Calculated properties

HSE06 on r2SCAN geometries run on AlN (aluminium nitride) (P63mc), a-type threading dislocation, Burgers vector 1/3⟨11-20⟩, line along [0001], glide plane (1-100), core structure: 5/7 ring, dipole array with cores 18 Å apart (remark: the same calculation in r2SCAN missed its lab check; depends a little on where the elastic correction puts the line; microscopy shows another core structure; its two lowest structures tie in other cells; the structures' cores lie at unlike spacings) finished: core energy relative to the lowest-energy core structure in r2SCAN = 0.289 eV/Å
dielectric-dependent r2SCAN hybrid on r2SCAN geometries run on AlSb (F-43m), 90° Shockley partial, Burgers vector 1/6⟨112⟩, line along ⟨110⟩, glide plane (111), core structure: glide set, with the single-period reconstruction, dipole array with cores 21 Å apart (remark: the same calculation in r2SCAN missed its lab check; the cell has little or no gap, so it may not be converged; an electronic state is unsure) finished: E_core − E_core(lowest structure in r2SCAN), Al/Sb core average = 0.039 eV/Å
HSE06 on r2SCAN geometries run on Si (elemental silicon) (Fd-3m), vacancy-type Frank partial dislocation, Burgers vector 1/3⟨111⟩, line along ⟨110⟩, fault plane (111), core structure: 5/7 ring, with every atom fourfold, dipole array with cores 16 Å apart (remark: the same calculation in r2SCAN missed its lab check; the structures' cores lie at unlike spacings) finished: core energy relative to the lowest-energy core structure in r2SCAN = 0.077 eV/Å
dielectric-dependent r2SCAN hybrid on r2SCAN geometries run on BAs (boron monoarsenide) (F-43m), Shockley partial of 90° character, Burgers vector 1/6⟨112⟩, line along ⟨110⟩, glide plane (111), core structure: glide set, with the single-period reconstruction, dipole array with cores 16 Å apart (remark: the same calculation in r2SCAN missed its lab check; the cell has little or no gap, so it may not be converged; an electronic state is unsure) finished: E_core − E_core(lowest structure in r2SCAN), As/B core average = 0.066 eV/Å
dielectric-dependent r2SCAN hybrid on r2SCAN geometries run on GaN (gallium mononitride) (P63mc), non-dissociated basal ⟨a⟩ screw dislocation, Burgers vector 1/3⟨11-20⟩, line along ⟨11-20⟩, core structure: glide set, reconstructed with a double period, dipole array with cores 16 Å apart (remark: the same calculation in r2SCAN missed its lab check) finished: core energy relative to the lowest-energy core structure in r2SCAN = 0.240 eV/Å
dielectric-dependent r2SCAN hybrid on r2SCAN geometries run on BP (F-43m), Frank partial of vacancy type, Burgers vector 1/3⟨111⟩, line along ⟨110⟩, fault plane (111), core structure: 5/7 ring, with every atom fourfold, dipole array with cores 13 Å apart (remark: the same calculation in r2SCAN missed its lab check; the cell has little or no gap, so it may not be converged; an electronic state is unsure; the structures' cores lie at unlike spacings) finished: E_core − E_core(lowest structure in r2SCAN), B/P core average = 0.377 eV/Å
r²SCAN run on Ge (Fd-3m), perfect 60° dislocation, Burgers vector 1/2⟨110⟩, line along ⟨110⟩, glide plane (111), core structure: shuffle set, reconstructed, split or spread over 6 Å, dipole array with cores 18 Å apart (remark: this method missed its lab check; the cell has little or no gap, so it may not be converged; a split core, whose energy depends on the cell; depends a little on where the elastic correction puts the line; the structures' cores lie at unlike spacings) finished: core energy relative to the lowest-energy core structure in r2SCAN = 0.047 eV/Å
HSE06 on r2SCAN geometries run on SiC (carborundum) (P63mc), (0001) Shockley partial with b = 1/3⟨1-100⟩ and 90° character, 4H polytype, Burgers vector 1/3⟨1-100⟩, line along ⟨11-20⟩, glide plane (0001), core structure: glide set, with the single-period reconstruction, dipole array with cores 19 Å apart (remark: the same calculation in r2SCAN missed its lab check) finished: E_core − E_core(lowest structure in r2SCAN), C/Si core average = 0.077 eV/Å